DFT results

LAK on r2SCAN geometries gives a Zn atom (bonded to 4 O; to 3 O without the defect; 3.43 Å from the defect) at interstitial H (charge +1; as a hydroxyl; nearest metals Ga at 2.3 Å, Zn at 2.5 Å, In at 2.6 Å, Ga at 2.8 Å and Zn at 3.4 Å) in low-density a-InGaZnO4 (ρ = 5.24 g/cm³) (remark: such values missed their lab check; a learned potential made the glass; includes a lasting rearrangement of the glass; the sign means little, as η is near 1) a ⁶⁷Zn quadrupole coupling constant (C_Q) of -26.5 MHz.

RPBE on rescaled rev-vdW-DF2 geometries gives an adatom of phosphorus on the IrAl(110) surface terminated by a mixed aluminum–iridium layer (phosphorus coverage of 2.0 nm⁻², most stable position) (remark: the same calculation in rev-vdW-DF2 missed its lab check on pure metals) a binding energy of P to the surface with respect to gaseous PH3 minus 3/2 H2 (negative when exothermic) of -0.75 eV.

harmonic transition-state theory on rev-vdW-DF2 predicts that RuF* dissociation to Ru* and F* on Ru(0001) at a preadsorbed I coverage of 5.9 nm⁻² (supercell area of 1.02 nm²) (remark: this method missed its lab check on clean surfaces' barriers; the barrier may be too high, as the path starts above the reactants' lowest state) has a log10(k_f/s⁻¹) at 200 °C of 7.3, a log10(k_f/s⁻¹) at 300 °C of 8.3, a log10(k_f/s⁻¹) at 400 °C of 9.0 and a log10 of the reverse reaction rate per site in s⁻¹ at unit coverages and 300 °C of 8.0.

HISS predicts that V_O with added F near the a-HfO2/a-InGaZn4O7 interface (z = 0.9 Å into amorphous InGaZn4O7, with z = 0 at interface 2) (remark: one site in one model; not checked against measurements) has a dissociation energy for release of a free F atom, defect charge q = +1 in both initial and final states of 5.96 eV and an energy required to remove the F atom to a free atom, with the Fermi level at the CBM of amorphous InGaZn4O7 of 4.77 eV.

HSE06-D3//r2SCAN+rVV10 gives EtNH2 adsorbed on hydroxylated α-Al2O3(0001), with 15.3 bridging OH per nm² (adsorbed without dissociation, 0.73/nm²) (remark: not checked against measurements) a binding energy to the surface (negative if bound) of -0.64 eV.

B3LYP-D4/C-PCM with no outer waters predicts that the aqueous [VF6]³⁻ ion (octahedral structure, 2S + 1 = 3) has a maximum harmonic frequency ω_max of 463 cm-1.

HSE06 (partly with r2SCAN force constants) + T-matrix and Boltzmann transport gives Er on Si's site in diamond cubic Si [Fd-3m] (charge -1, Er relaxed off the site, no free-carrier scattering, 1e20 defects/cm³) (remark: the same calculation in r2SCAN missed its lab check on dopants that give free carriers; from a small supercell, whose images affect the defect strongly; rough, as an atom is too loosely held to be harmonic) an average phonon-defect scattering rate at 1 THz due to force-constant changes only of 0.94 ns⁻¹, an average phonon-defect scattering rate at 1.5 THz due to force-constant changes only of 14 ns⁻¹, an average phonon-defect scattering rate at 2 THz due to force-constant changes only of 400 ns⁻¹, an average phonon-defect scattering rate at 3 THz due to force-constant changes only of 94 ns⁻¹, an average phonon-defect scattering rate at 4 THz due to force-constant changes only of 180 ns⁻¹ and an average phonon-defect scattering rate at 6 THz due to force-constant changes only of 150 ns⁻¹.

ωB97X-D3(BJ) predicts that gaseous ZrCl2Br2 (name: dibromodichlorozirconium) has a Zr–Cl distance (center to ligand) of 2.309 Å, a Zr–Br distance (center to ligand) of 2.455 Å, a Br–Zr–Br valence angle of 109 deg, a narrowest Br–Zr–Cl angle of 109 deg, a largest angle subtended at Zr by Br and Cl of 110 deg and a Cl–Zr–Cl valence angle of 109 deg.